H on 1L 1T-HfSe₂ (one adsorbed atom)
functional: r²SCAN+rVV10
remark: may depend on the cell and k-mesh
d(ad–Se), shortest, most stable site: 1.47 Å
height above the topmost atom of the clean surface at the most stable adsorption site: 1.33 Å
Bader charge q in the most favorable site: 0.00 e
magnitude of the Hirshfeld atomic spin population N↑ − N↓ of the adatom at the minimum-energy site: 0.00 μB